Calculated properties

formula; space group; system; functional; remark; result
unmodified α-Al2O3(0001) surface; -; reaction Al* + 3 HCl(g) + N2H4(g) → Al vacancy holding 3 H + AlCl3(N2H4)(g) at a top Al atom (originally bonded to 3 O), surface unit cell of 1.37 nm²; RPBE//r2SCAN+rVV10; not checked against measurements; ΔE_rxn per atom removed (overall reaction) -2.59 eV
a-Si3N4 surface model with 4.3 NH2 sites and 4.3 NH sites per nm²; -; etch step (*N)2(*NH)Si(NH2) + HF(g) + NH3(g) → (*N)(*NH)SiF(NH2) + *NH + NH3(g) (HF breaking the Si-N back bond (to *N), with NH3 as the proton's relay), Si center with Si-N distances of 1.71, 1.71, 1.81 and 1.85 Å before reaction, 1.81 Å bond cleaved, 1.16 nm² simulation cell; r2SCAN+rVV10; "its edge-sharing tetrahedra may be unusually reactive; one patch of a glass that a learned potential made; one site of one small amorphous model; the surface is metastable, as it has a lower form"; "Si–F distance of the newly created bond at the product geometry 1.65 angstrom; N–H distance of the newly created bond at the product geometry 1.02 angstrom"
amorphous phase of In-Ga-Zn-O with 2:1:3 cation stoichiometry; -; "O atom (neighbours In at 2.15 Å (which has 6 O), In at 2.15 Å (6 O), In at 2.18 Å (5 O), In at 2.19 Å (5 O); 2.98 Å from the defect) at an O vacancy holding one H (charge +1; as H on metal; the missing O was bonded to 2 In and 2 Zn; nearest metals Zn at 2.0 Å, In at 2.3 Å, In at 2.3 Å, Zn at 3.0 Å and Zn at 3.1 Å)"; LAK ΔSCF on r2SCAN geometries; "not checked against measurements; a learned potential made the glass; without the cell's charged background, about 0.2 eV higher per unit of positive charge"; oxygen 1s core-level binding energy minus its mean value in the film without defects 0.39 eV
bare β-Ga2O3(010); -; "C atom (in C2H6Ga; bonded to 3 H and Ga; C-Ga 1.94 Å) of reacted GaMe3 (split into C2H6Ga (on O) and CH3 (on Ga)), coverage 0.73 per nm²"; HSE06 ΔSCF on r2SCAN+rVV10 geometries; "its lab check passed, but had no case like this; the surface is metastable, as it has a lower form; other products may be lower"; C 1s core ionization energy (relative to the vacuum level of the surface with no adsorbate, calibrated using one experimental peak) 289.34 eV
(101)-oriented alpha-cristobalite SiO2 with 4.9 Q3 Si-OH surface sites per nm²; -; "band of the bend of OH bonded to Si (mixed with the Si-O stretch of OH bonded to Si; motion of the slab's own bonds; one mode per cell) at the reacting site before the step O-H* + Hf(NEtMe)4 → O-Hf(NEtMe)3* + HNEtMe, 1.6 nm² supercell"; r2SCAN+rVV10; not checked against measurements; surface-normal component of the infrared intensity per cell 2.2 km/mol
polar orthorhombic (Pca21) Hf0.5Zr0.5O2 with Ba on 6.25% of the cation sites and W on 6.25% of the cation sites; -; stress-free, one quasi-random Hf14Zr14Ba2W2O64 cell, uniform polarization reversal with oxygen crossing the cation planes, through Pbcm; r2SCAN meta-GGA; not checked against measurements; "energy barrier for polarization reversal 129.8 meV per formula unit; energy of the polarization-reversed state with respect to the starting state, for a fixed dopant arrangement -1.1 meV per formula unit; ½ΔP on switching, c-axis component 81.7 μC cm⁻²"
amorphous indium zinc oxide with an atomic In:Zn ratio of 1:2; -; "O atom (neighbours Zn at 1.83 Å (which has 3 O), Zn at 2.07 Å (4 O), Zn at 2.08 Å (4 O), Zn at 2.09 Å (4 O); 2.38 Å from the defect) at an O vacancy (charge +2; the missing O was bonded to 1 In and 3 Zn; nearest metals Zn at 2.1 Å, Zn at 2.3 Å, In at 2.6 Å, Zn at 2.9 Å and Zn at 2.9 Å)"; r2SCAN meta-GGA; "such values missed their lab check; a learned potential made the glass"; "¹⁷O quadrupole coupling C_Q (eQV_zz/h) 4.15 MHz; quadrupolar asymmetry 0.32"
amorphous InGaZnO4 with a surface OH density of 6.9 nm⁻²; -; "loss peak (mostly the Si-H stretch of SiH3 bonded to O; the higher in wavenumber of 2 such) in the infrared difference spectrum (after less before, reacting groups only, field normal to the surface, 20 cm-1 line width) of the step O-H* + O-SiH3* → (O)2SiH2* + H2 (earlier: SiH3(NiPr2) binds at O-H and loses NiPr2 as HNiPr2), 1.2 nm² supercell"; r2SCAN+rVV10; "not checked against measurements; one small patch, and a learned potential made the glass; the product may have lower forms"; IR intensity loss per cell (equivalent single line of the same peak height) 29 km/mol
clean GaP(001)-2×4 with mixed dimers; -; "reaction H2S(g) → SH* + H* (dissociative adsorption; SH goes to the Ga atom and H to the P atom) at the two atoms of one dimer (bare Ga and bare P), 2.36 nm² cell"; RPBE//r2SCAN+rVV10; not checked against measurements; "adsorption energy prior to reaction (negative values indicate binding) -0.19 eV; E_rxn of the product vs. separated reactants -0.82 eV"
Re; P63/mmc; free-standing (0001) slab, 0.89 nm thick,, number of atomic layers N = 4; RPBE on rescaled r2SCAN geometries; -; DOS at EF 0.660 states/(eV atom)
bare Cu(111); -; one impact of a neutral 50 eV Ar atom, incident along the normal, on a line that passes 1.39 Å from Cu at the top and 1.43 Å from Cu at the top, slab at 0 K; r2SCAN molecular dynamics; one trajectory, not a mean; "final kinetic energy of the scattered Ar atom 2.88 eV; kinetic energy of reflected argon normalised to its impact energy (E/E0) 5.8 %; outgoing angle of the reflected argon atom with respect to the surface normal 4 deg; scattering angle θ of reflected argon (from the direction of incidence) 176 deg"
SiH4 adsorbed on Br-precovered Mo(321) with 7.2 Br atoms per nm²; -; 1.11 nm² surface supercell; r2SCAN+rVV10//rev-vdW-DF2; "the same calculation in rev-vdW-DF2 missed its lab check on clean surfaces; an adsorbed state may be short-lived; it may split as it lands"; chemisorption or physisorption energy (negative if bound) -0.38 eV
reaction Ir(C2H4)2(acac)* → Ir(C2H4)(acac)* + C2H4* on Ir(211) precovered with 7.7 CO per nm²; -; 1.82 nm² cell, acac: acetylacetonate; r2SCAN+rVV10//rev-vdW-DF2; "the same calculation in rev-vdW-DF2 missed its lab check on clean surfaces' barriers; DFT didn't follow the whole path; the clean surface's value is doubtful; it binds differently on the clean surface"; change in transition-state energy from the clean surface, with both energies relative to the gas 3.26 eV
amorphous gallium zinc oxide with an atomic Ga:Zn ratio of 1:1; -; "Ga atom (bonded to 4 O; 3.26 Å from the defect) at an O vacancy (charge 0; the missing O was bonded to 4 Zn; nearest metals Zn at 1.8 Å, Zn at 1.8 Å, Zn at 1.9 Å, Zn at 3.0 Å and Ga at 3.3 Å)"; r2SCAN meta-GGA; "not checked against measurements; a learned potential made the glass; with the core hole its sign may differ"; "Ga 1s binding energy shift in the initial-state approximation, relative to the Ga mean in the pristine film -0.01 eV; initial-state contribution to the Ga 1s binding energy shift, referenced to the same atom with no defect present -0.02 eV"
gas-phase reaction Hf(MeCp)2(CH3)2 + SiF(OH)(OSiH3)2 → Hf(OSiF(OSiH3)2)(MeCp)2(CH3) + CH4; -; "second reactant: a molecular model of a silanol beside a fluoride; surface modeled: silica"; PBE0-D3(BJ)//ωB97X-D3(BJ); not checked against measurements; enthalpy barrier at 298 K with respect to the free reactants on the singlet potential energy surface -2.6 kJ/mol
Σ7 (321) symmetric tilt boundary about [-111] in CsCl-type NiAl with cobalt in place of aluminum; -; solute coverage 3.26 atoms/nm²; LDA + Landauer transport; "the same calculation in r2SCAN missed its lab check on pure metals' clean boundaries; the functionals differ widely on the added resistance; what a magnetic solute adds depends strongly on the functional; may not be converged"; "specific resistance of the spin-up channel 1.47 fΩ m²; specific resistance for spin-down electrons 1.73 fΩ m²"
fluorinated monoclinic HfO2(001) with 7.6 × 10¹⁴ bridging F atoms/cm²; -; "surface Hf atom (bonded to 4 O and 2 F, and to C of the adsorbate; 1.0 Å below the adsorbate-free surface's top heavy atom) beside intact adsorbed Ru(EtCp)2, surface coverage 0.95 nm⁻²"; r2SCAN on r2SCAN+rVV10 geometries; "one of several forms of this termination; the surface is metastable, as it has a lower form; less sure, as electrons probably drifted into a level that the hole pulls down"; Hf Bader charge (core-hole state, incl. hole charge) 2.74 e
HfZrO4; Pc; Ta-Ga pair (Ta_Hf–Ga_Hf), polar orthorhombic phase, Hf and Zr in alternate (001) planes, charge +1, spin 1/2, about C1 symmetry, nucleus: Ta with 7 O at 1.92 to 2.27 Å, part of the defect, 4.22 Å from the atom with the most spin; r2SCAN on HSE06 geometries; "transition-metal guests' couplings missed their lab check; a lower, rearranged state exists; the isotropic part lacks core polarization; in a test radical the isotropic part was over 25% off the all-electron value"; ¹⁸¹Ta anisotropic hyperfine parameter b (A∥ = a + 2b) 0.47 MHz
MoSi2; I4/mmm; brittle cleavage along a (001) sheet of Ge solutes occupying Si lattice sites, C11b, Ge areal density 2.44 atoms/nm², i.e. 1 per 4 primitive cells of the cleavage plane, no net charge, cleavage between layers separated by 1.33 Å, symmetric Si termination; r2SCAN+rVV10 on r2SCAN geometries; not checked against measurements; "change in work of separation per Ge solute atom vs. the undoped crystal, without surface relaxation -0.74 eV; ideal cleavage strength (rigid separation, estimated at the opening where the r2SCAN stress peaks) 34.6 GPa; relative change in peak traction compared with the pure crystal, estimated at the r2SCAN peak opening -4.7 %"
perovskite modification of PbTiO3; -; (111) film strained biaxially by +2%, Cm symmetry, apc ≤ bpc ≤ cpc, monodomain, 0 K, clamped lattice; DFT-LDA; "the same calculation in r2SCAN+rVV10 missed its lab check; the cell is polar, so this may be a frozen ferroelectric's response"; "ΔD/(ε0 ΔE) normal to the film between E = ±1 MV/cm 194; out-of-plane ΔP at 1 MV/cm (stiffer polarity) 14.88 μC cm⁻²; energy density ∫E dP on charging to 1 MV/cm in the stiffer of the two out-of-plane directions 7.15 J/cm³"
amorphous indium gallium oxide with an atomic In:Ga ratio of 3:1; -; "O atom (bonded to 3 In and 1 Ga; 2.71 Å from the defect) at an O vacancy holding two H (charge +2; as one H on metal and a hydroxyl; the missing O was bonded to 4 In; nearest metals In at 2.2 Å, In at 2.2 Å, In at 2.2 Å, In at 2.7 Å and In at 3.8 Å)"; HSE06 on r2SCAN geometries; "such values missed their lab check; a learned potential made the glass"; ¹⁷O quadrupole coupling C_Q (eQV_zz/h) 2.80 MHz
B4 ZnO; -; Os on the Zn site, charge +3, spin 1/2, about Cs symmetry, nucleus: Zn with 4 O at 1.95 to 2.08 Å, 3.43 Å from the atom with the most spin; HSE06 hybrid DFT; the isotropic part lacks core polarization; "⁶⁷Zn A-tensor principal value closest to zero 5.62 MHz; intermediate-magnitude principal value of the ⁶⁷Zn hyperfine tensor 5.73 MHz; largest-magnitude principal value of the ⁶⁷Zn hyperfine tensor 8.08 MHz"
reaction Ru(C2H5)Cp(CO)2* + O* → Ru(C2H4)Cp(CO)2* + OH* on Ru(0001) precovered with 5.0 O per nm²; -; 1.59 nm² surface supercell; harmonic transition-state theory on r2SCAN+rVV10//rev-vdW-DF2; "the same calculation in rev-vdW-DF2 missed its lab check on clean surfaces' barriers; may be too fast, as any rise to the separated fragments isn't counted"; "common logarithm of the rate constant of the forward reaction in s⁻¹ per site, at 200 °C and unit coverages -3.8; common logarithm of the rate constant of the forward reaction in s⁻¹ per site, at 300 °C and unit coverages -1.0; common logarithm of the rate constant of the forward reaction in s⁻¹ per site, at 400 °C and unit coverages 0.9"
TiSi2; Cmcm; Ga diffusing by the vacancy mechanism, replacing silicon, paired with a silicon vacancy, with a < c < b; RPBE on r2SCAN geometries; not checked against measurements; impurity–vacancy binding energy (positive if attractive) -0.06 eV